DFT results

| formula | space group | case | theory | remark | result |
|---|---|---|---|---|---|
| bixbyite indium sesquioxide | Ia3̄ | In vacancy paired with Zr on the In site, charge -1, spin 1/2, on the In site with 6 O at a mean 2.18 Å and the In site with 6 O at a mean 2.19 Å, about C1 symmetry, nucleus: O with 4 In at 2.16 to 2.22 Å, 2.66 Å from the atom with the most spin | r²SCAN on HSE06 geometries | this charge is never the stable one; in a test radical the isotropic part was over 25% off the all-electron value | isotropic ¹⁷O HFCC -8.47 MHz; electron–nuclear dipolar coupling constant T for ¹⁷O (A∥ = A_iso + 2T) -13.1 MHz |
| cubic ruthenium metal | Fm3̄m | relaxed (111)[112̄] shear, constant hydrostatic P = 4 GPa, stress and strain measured from the pressurized state | r²SCAN | - | strain perpendicular to the slip plane at a shear strain of 1.4% 0.0 %; strain perpendicular to the slip plane at a shear strain of 3.5% 0.1 %; strain perpendicular to the slip plane at a shear strain of 7% 0.2 % |
| amorphous mixed oxide of indium, gallium and zinc in the atomic proportions 3:2:1 | - | O atom (bonded to 3 In and 1 Zn; 3.31 Å from the defect) at interstitial H (charge -1; as H on metal; nearest metals Zn at 1.6 Å, In at 1.9 Å, In at 2.8 Å, Ga at 3.1 Å and In at 3.4 Å) | r²SCAN | such values missed their lab check; a learned potential made the glass; usually not the lowest form at this charge; includes a lasting rearrangement of the glass | ¹⁷O quadrupolar coupling constant C_Q 2.19 MHz; EFG tensor asymmetry 0.69 |
| non-crystalline In-Zn oxide of metal composition In:Zn = 1:5 | - | Zn atom (bonded to 4 O; 3.84 Å from the defect) (the higher in coupling of 2 such) at interstitial H (charge -1; as a hydroxyl; nearest metals Zn at 2.0 Å, Zn at 2.3 Å, Zn at 2.5 Å, Zn at 2.5 Å and Zn at 2.8 Å) | r²SCAN | such values missed their lab check; a learned potential made the glass; it may ionize in a larger cell; metals trap two of the electrons, and in HSE06 such forms are almost never as stable as charge +1 | electric quadrupole interaction constant C_Q(⁶⁷Zn) 28.6 MHz; EFG tensor asymmetry 0.56 |
| Cl_O in amorphous In-Ga-Zn-O (In:Ga:Zn = 1:4:1) | - | in place of an O atom that had two Ga neighbors at 1.83 and 1.87 Å and one In neighbor at 2.25 Å | HISS | a learned potential made the glass; not checked against measurements; one site in one model | Fermi level, counted upwards from the conduction band minimum, at which the ion takes two electrons and parts into a neutral O vacancy and a distant ion (charge +1) -0.29 eV |
| periodic bulk crystal of LaF₃ | P-3c1 | etch reaction LaF3(s) + 2 CH3CN(g) → LaF3(CH3CN)2(g) | ωB97M-V//r²SCAN+rVV10 | only r2SCAN+rVV10 has a lab check's verdict | energy of the overall reaction per atom removed 3.12 eV |
| non-crystalline In-Ga oxide of metal composition In:Ga = 1:5 | - | O atom (bonded to 2 In and 1 Ga; 2.44 Å from the defect) at an O vacancy (charge +2; the missing O was bonded to 1 In and 2 Ga; nearest metals In at 1.9 Å, Ga at 2.0 Å, Ga at 2.6 Å, Ga at 2.7 Å and In at 3.3 Å) | r²SCAN | not checked against measurements; a learned potential made the glass; includes a lasting rearrangement of the glass; without the cell's charged background, about 0.2 eV higher per unit of positive charge; with the core hole its sign may differ | O 1s binding energy shift in the initial-state approximation, relative to the O mean in the pristine film -0.33 eV; initial-state O 1s core-level shift (CLS) from the same atom's binding energy in the pristine structure 0.06 eV |
| clean Mo(110) surface | - | band of the skeletal bend at N bonded to two C and two Mo (mixed with the skeletal bend at Mo bonded to 10 Mo and N; one mode per cell) at the reacting site after the step SiH3(NiPr2) → SiH3* + NiPr2*, cell area 1.1 nm² | rev-vdW-DF2 | not checked against measurements; the product may have lower forms | IR intensity per cell with the field normal to the surface 0.0 km/mol |
| amorphous Ga-Zn oxide (Ga:Zn = 1:2) | - | O atom (bonded to 3 Zn; 2.81 Å from the defect) at interstitial H (charge -1; as a hydroxyl; nearest metals Ga at 2.5 Å, Zn at 2.6 Å, Zn at 2.7 Å, Zn at 2.8 Å and Ga at 2.8 Å) | r²SCAN | such values missed their lab check; a learned potential made the glass; metals trap two of the electrons, and in HSE06 such forms are almost never as stable as charge +1 | ¹⁷O quadrupolar coupling constant C_Q 4.21 MHz; EFG tensor asymmetry 0.48 |
| SiH₂I adsorbed on a MnP-type RhSi(011) slab (axes b < a < c), Si-terminated and precovered with 20.2 Rh per nm² | - | surface cell area 1.58 nm² | optB88-vdW//rev-vdW-DF2 | the same calculation in rev-vdW-DF2 missed its lab check on clean surfaces; an adsorbed state may be short-lived | formation energy (gas-phase references: SiH₄, HI, H₂) -3.74 eV; adsorption energy penalty vs. the clean surface (positive = weaker binding) -1.51 eV |
| anatase (titania) | - | Co on the Ti site, N↑ − N↓ equivalent to 2 μB at q = +1 and 1 μB at q = 0 | DD-r²SCAN | the same atoms are lower as another defect; a lower electronic state was found; the carrier changes its orbital on the way; such barriers missed their lab check, and real ones can be far lower | Marcus barrier for electron capture in charge state +1 0.71 eV |
| non-crystalline In-Ga oxide of metal composition In:Ga = 1:2 | - | O atom (neighbours Ga at 1.82 Å (which has 4 O), Ga at 1.96 Å (3 O), In at 2.10 Å (5 O); 2.35 Å from the defect) at an O vacancy (charge 0; the missing O was bonded to 1 In and 2 Ga; nearest metals Ga at 1.5 Å, In at 1.9 Å, Ga at 2.4 Å, In at 3.2 Å and Ga at 3.6 Å), 1 eV smearing, energy calibration from the experimental ZnO peak position | LAK with a full core hole on r²SCAN geometries | not checked against measurements; a learned potential made the glass | O K-edge σ_abs at peak 1 of 2 0.95 Mb; maximum cross-section σ_max of O K-edge absorption peak 2 of 2 1.05 Mb |
| diamond (carbon) | - | substitutional S atom paired with a substitutional Be atom, most stable configuration of each charge state | r²SCAN | one charge would lose its carrier to a band | (-/0) level relative to the valence band maximum 4.36 eV; d(ET − EV)/dp, 0/-1 level 7 meV/GPa; pressure coefficient of EC − ε(0/-1) -2 meV/GPa |
| c-boron monophosphide | - | W on the B site, charge-neutral paramagnetic centers with 1 unpaired electron, N_def = 1×10^20 cm^-3 | HSE06 (partly with r²SCAN force constants) + T-matrix and Boltzmann transport | the same calculation in r2SCAN missed its lab check; leaves out scattering by the defect's spin or reorientation; rough, as its electronic state depends on the k-points; the force constants are rough | κL (300 K, boundary MFP 20 nm) 25.6 W/m-K; κL (300 K, boundary MFP 100 nm) 52.0 W/m-K; κL (300 K, boundary MFP 1000 nm) 75.6 W/m-K |
| CH2CCH2 adsorbed on Al/Cu-terminated η2-CuAl(001) (axes b < c < a) | - | - | RPBE//rev-vdW-DF2 | the same calculation in rev-vdW-DF2 missed its lab check | binding energy to the surface (negative if bound) -1.61 eV; E_f (vs. CH₄(g), H₂(g)) 3.24 eV |
| Si₃H₈* → SiH₃SiHSiH₃* + H* on Ni/Si-terminated NiSi(111) with 1.9 acac per nm² | - | 1.54 nm² cell, acac: acetylacetonate | RPBE//rev-vdW-DF2 | not checked against measurements; an adsorbed state may be short-lived | ΔrE for separately adsorbed species -0.80 eV |